According to PBEsol, Au2AgCo2Zn2 [C2/m, No. 12] (remark: doubtful: it relaxed to a cell whose proportions differ from the given one's by over 8%) has a net magnetization of 0.38 μB/atom.

At the MS-B86bl level, Y3Ni2MnAl3 [P-62m, No. 189] (-1.5% (0001) biaxial strain) shows a net magnetization of 0.37 μB/atom.

According to r2SCAN, WC-type VC has a net magnetization of 0.41 μB/atom.

At the r2SCAN-L level, FeCo2PtN [P4/mmm] (+2% biaxial strain in the (001) plane, other dimensions held) shows a net magnetization of 1.27 μB/atom.

According to HSE06, Cr2Cu5Ni [I4/mmm, No. 139] (with the lattice vectors of Cr2Co5Ni) has a net magnetization of 1.16 μB/atom.

According to BLYP, PtNi4 [I4/m, No. 87] has a net magnetization of 0.56 μB/atom.

At the HLE17 level, GdCdAsO [P4/nmm, No. 129] shows a net magnetization of 1.75 μB/atom.

At the HSEsol level, Pt7Ni [Fm-3m, No. 225] (-3% uniaxial deformation along [111]) shows a net magnetization of 0.43 μB/atom.